DFT results

## two-atom system of uncharged Kr and Rh in free space, lowest electronic state found, classical scattering, repulsive part of the potential, vs. center-of-mass energy
scalar-relativistic Hartree-Fock results
remark: not checked against measurements
MTCS at 100 eV: 4.72 Å²
MTCS at 300 eV: 3.02 Å²
MTCS at 1000 eV: 1.67 Å²
MTCS at 3000 eV: 0.869 Å²

## an isolated pair of neutral Ge and Pd atoms, lowest electronic state found, classical scattering by the repulsive part of the potential, by centre-of-mass energy
scalar-relativistic PBE0 results
remark: not checked against measurements
MTCS at 100 eV: 4.35 Å²
MTCS at 300 eV: 2.83 Å²
MTCS at 1000 eV: 1.53 Å²
MTCS at 3000 eV: 0.818 Å²

## two-atom system of uncharged Cr and Re in free space, lowest electronic state found, classical scattering, repulsive part of the potential, vs. center-of-mass energy
scalar-relativistic r2SCAN results
remark: not checked against measurements
MTCS at 100 eV: 3.84 Å²
MTCS at 300 eV: 2.57 Å²
MTCS at 1000 eV: 1.52 Å²
MTCS at 3000 eV: 0.835 Å²

## two-atom system of uncharged F and Co in free space, lowest electronic state found, classical scattering, repulsive part of the potential, vs. center-of-mass energy
scalar-relativistic PBE0 results
remark: not checked against measurements
MTCS at 100 eV: 2.21 Å²
MTCS at 300 eV: 1.26 Å²
MTCS at 1000 eV: 0.624 Å²
MTCS at 3000 eV: 0.283 Å²

## two-atom system of uncharged V and Ru in free space, lowest electronic state found, classical scattering, repulsive part of the potential, vs. center-of-mass energy
scalar-relativistic MP2 results
remark: not checked against measurements; less sure, as one determinant describes the pair poorly; far from CCSD(T), as second order isn't enough
MTCS at 100 eV: 3.50 Å²
MTCS at 300 eV: 2.33 Å²
MTCS at 1000 eV: 1.35 Å²
MTCS at 3000 eV: 0.698 Å²

## pair of neutral Ga atoms in vacuum, lowest electronic state found, classical scattering, repulsive part of the potential, vs. center-of-mass energy
scalar-relativistic CCSD(T) results
remark: not checked against measurements
MTCS at 100 eV: 3.65 Å²
MTCS at 300 eV: 2.33 Å²

## two-atom system of uncharged In and Pt in free space, lowest electronic state found, classical scattering, repulsive part of the potential, vs. center-of-mass energy
scalar-relativistic ωB97M-V results
remark: not checked against measurements
MTCS at 100 eV: 5.64 Å²
MTCS at 300 eV: 3.71 Å²
MTCS at 1000 eV: 2.14 Å²
MTCS at 3000 eV: 1.21 Å²

## an isolated pair of neutral Pd and Hf atoms, lowest electronic state found, classical scattering by the repulsive part of the potential, by centre-of-mass energy
scalar-relativistic r2SCAN results
remark: not checked against measurements
MTCS at 100 eV: 4.81 Å²
MTCS at 300 eV: 3.23 Å²
MTCS at 1000 eV: 1.93 Å²
MTCS at 3000 eV: 1.09 Å²

## two-atom system of uncharged Ca and Co in free space, lowest electronic state found, classical scattering, repulsive part of the potential, vs. center-of-mass energy
scalar-relativistic LDA results
remark: not checked against measurements
MTCS at 100 eV: 2.88 Å²
MTCS at 300 eV: 1.79 Å²
MTCS at 1000 eV: 0.982 Å²
MTCS at 3000 eV: 0.482 Å²

## two-atom system of uncharged Mn and Ni in free space, lowest electronic state found, classical scattering, repulsive part of the potential, vs. center-of-mass energy
scalar-relativistic MP2 results
remark: not checked against measurements; less sure, as one determinant describes the pair poorly; far from CCSD(T), as second order isn't enough
MTCS at 100 eV: 3.00 Å²
MTCS at 300 eV: 1.91 Å²
MTCS at 1000 eV: 1.04 Å²
MTCS at 3000 eV: 0.551 Å²

## two-atom system of uncharged N and Re in free space, lowest electronic state found, classical scattering, repulsive part of the potential, vs. center-of-mass energy
scalar-relativistic CCSD(T) results
remark: not checked against measurements
MTCS at 100 eV: 2.64 Å²
MTCS at 300 eV: 1.66 Å²
MTCS at 1000 eV: 0.862 Å²
MTCS at 3000 eV: 0.413 Å²

## two-atom system of uncharged Se and Hf in free space, lowest electronic state found, classical scattering, repulsive part of the potential, vs. center-of-mass energy
scalar-relativistic LDA results
remark: not checked against measurements
MTCS at 100 eV: 4.71 Å²
MTCS at 300 eV: 3.02 Å²
MTCS at 1000 eV: 1.70 Å²
MTCS at 3000 eV: 0.953 Å²

## two-atom system of uncharged Hf and Os in free space, lowest electronic state found, classical scattering, repulsive part of the potential, vs. center-of-mass energy
scalar-relativistic LDA results
remark: not checked against measurements
MTCS at 100 eV: 4.87 Å²
MTCS at 300 eV: 3.41 Å²
MTCS at 1000 eV: 2.11 Å²
MTCS at 3000 eV: 1.26 Å²

## two-atom system of uncharged Cl and As in free space, lowest electronic state found, classical scattering, repulsive part of the potential, vs. center-of-mass energy
scalar-relativistic ωB97M-V results
remark: not checked against measurements
MTCS at 100 eV: 3.68 Å²
MTCS at 300 eV: 2.13 Å²
MTCS at 1000 eV: 1.06 Å²
MTCS at 3000 eV: 0.508 Å²

## an isolated pair of neutral O and Rh atoms, lowest electronic state found, classical scattering by the repulsive part of the potential, by centre-of-mass energy
scalar-relativistic MP2 results
remark: not checked against measurements
MTCS at 100 eV: 2.50 Å²
MTCS at 300 eV: 1.56 Å²
MTCS at 1000 eV: 0.816 Å²

## two-atom system of uncharged He and Zn in free space, lowest electronic state found, classical scattering, repulsive part of the potential, vs. center-of-mass energy
scalar-relativistic LDA results
remark: not checked against measurements
MTCS at 100 eV: 1.24 Å²
MTCS at 300 eV: 0.584 Å²
MTCS at 1000 eV: 0.230 Å²
MTCS at 3000 eV: 0.0831 Å²

## two-atom system of uncharged Ag and Ir in free space, lowest electronic state found, classical scattering, repulsive part of the potential, vs. center-of-mass energy
scalar-relativistic PBE0 results
remark: not checked against measurements
MTCS at 100 eV: 5.30 Å²
MTCS at 300 eV: 3.48 Å²
MTCS at 1000 eV: 2.05 Å²
MTCS at 3000 eV: 1.17 Å²

## two-atom system of uncharged Li and Se in free space, lowest electronic state found, classical scattering, repulsive part of the potential, vs. center-of-mass energy
scalar-relativistic ωB97M-V results
remark: not checked against measurements
MTCS at 100 eV: 1.76 Å²
MTCS at 300 eV: 0.902 Å²
MTCS at 1000 eV: 0.360 Å²
MTCS at 3000 eV: 0.134 Å²

## two-atom system of uncharged Mo and Pt in free space, lowest electronic state found, classical scattering, repulsive part of the potential, vs. center-of-mass energy
scalar-relativistic CCSD(T) results
remark: not checked against measurements
MTCS at 100 eV: 4.95 Å²
MTCS at 300 eV: 3.34 Å²
MTCS at 1000 eV: 1.99 Å²
MTCS at 3000 eV: 1.12 Å²

## two-atom system of uncharged O and Co in free space, lowest electronic state found, classical scattering, repulsive part of the potential, vs. center-of-mass energy
scalar-relativistic LDA results
remark: not checked against measurements
MTCS at 100 eV: 1.94 Å²
MTCS at 300 eV: 1.15 Å²
MTCS at 1000 eV: 0.586 Å²
MTCS at 3000 eV: 0.257 Å²

## two-atom system of uncharged C and Mn in free space, lowest electronic state found, classical scattering, repulsive part of the potential, vs. center-of-mass energy
scalar-relativistic ωB97M-V results
remark: not checked against measurements
MTCS at 100 eV: 1.81 Å²
MTCS at 300 eV: 1.07 Å²
MTCS at 1000 eV: 0.486 Å²
MTCS at 3000 eV: 0.197 Å²

## two-atom system of uncharged Rh and Bi in free space, lowest electronic state found, classical scattering, repulsive part of the potential, vs. center-of-mass energy
scalar-relativistic ωB97M-V results
remark: not checked against measurements
MTCS at 100 eV: 5.76 Å²
MTCS at 300 eV: 3.80 Å²
MTCS at 1000 eV: 2.18 Å²
MTCS at 3000 eV: 1.22 Å²

## an isolated pair of neutral Fe and As atoms, lowest electronic state found, classical scattering by the repulsive part of the potential, by centre-of-mass energy
scalar-relativistic LDA results
remark: not checked against measurements
MTCS at 100 eV: 3.57 Å²
MTCS at 300 eV: 2.27 Å²
MTCS at 1000 eV: 1.20 Å²
MTCS at 3000 eV: 0.605 Å²

## an isolated pair of neutral Ti and Tl atoms, lowest electronic state found, classical scattering by the repulsive part of the potential, by centre-of-mass energy
scalar-relativistic CCSD(T) results
remark: not checked against measurements
MTCS at 100 eV: 4.84 Å²

## an isolated pair of neutral Ag and Hg atoms, lowest electronic state found, classical scattering by the repulsive part of the potential, by centre-of-mass energy
scalar-relativistic MP2 results
remark: not checked against measurements; less sure, as one determinant describes the pair poorly
MTCS at 300 eV: 3.76 Å²

## two-atom system of uncharged H and Na in free space, lowest electronic state found, classical scattering, repulsive part of the potential, vs. center-of-mass energy
scalar-relativistic LDA results
remark: not checked against measurements
MTCS at 100 eV: 0.462 Å²
MTCS at 300 eV: 0.184 Å²
MTCS at 1000 eV: 0.0525 Å²

## two-atom system of uncharged Ni and Re in free space, lowest electronic state found, classical scattering, repulsive part of the potential, vs. center-of-mass energy
scalar-relativistic PBE0 results
remark: not checked against measurements
MTCS at 100 eV: 4.04 Å²
MTCS at 300 eV: 2.67 Å²
MTCS at 1000 eV: 1.57 Å²
MTCS at 3000 eV: 0.887 Å²

## two-atom system of uncharged In and Te in free space, lowest electronic state found, classical scattering, repulsive part of the potential, vs. center-of-mass energy
scalar-relativistic LDA results
remark: not checked against measurements
MTCS at 100 eV: 5.46 Å²
MTCS at 300 eV: 3.60 Å²
MTCS at 1000 eV: 2.06 Å²
MTCS at 3000 eV: 1.11 Å²

## two-atom system of uncharged Cu and La in free space, lowest electronic state found, classical scattering, repulsive part of the potential, vs. center-of-mass energy
scalar-relativistic CCSD(T) results
remark: not checked against measurements; less sure, as one determinant describes the pair poorly
MTCS at 100 eV: 4.29 Å²
MTCS at 300 eV: 2.77 Å²
MTCS at 1000 eV: 1.59 Å²
MTCS at 3000 eV: 0.847 Å²

## two-atom system of uncharged Sc and Zn in free space, lowest electronic state found, classical scattering, repulsive part of the potential, vs. center-of-mass energy
scalar-relativistic MP2 results
remark: not checked against measurements
MTCS at 100 eV: 3.45 Å²
MTCS at 300 eV: 2.02 Å²
MTCS at 1000 eV: 1.05 Å²
MTCS at 3000 eV: 0.533 Å²

## two-atom system of uncharged Ne and Kr in free space, lowest electronic state found, classical scattering, repulsive part of the potential, vs. center-of-mass energy
scalar-relativistic Hartree-Fock results
remark: the same calculation in r2SCAN missed its lab check on noble gases' repulsion below 80 eV
MTCS at 100 eV: 3.08 Å²
MTCS at 300 eV: 1.75 Å²
MTCS at 1000 eV: 0.854 Å²
MTCS at 3000 eV: 0.383 Å²

## two-atom system of uncharged He and Ba in free space, lowest electronic state found, classical scattering, repulsive part of the potential, vs. center-of-mass energy
scalar-relativistic MP2 results
remark: not checked against measurements
MTCS at 100 eV: 2.06 Å²
MTCS at 300 eV: 1.01 Å²
MTCS at 1000 eV: 0.395 Å²
MTCS at 3000 eV: 0.148 Å²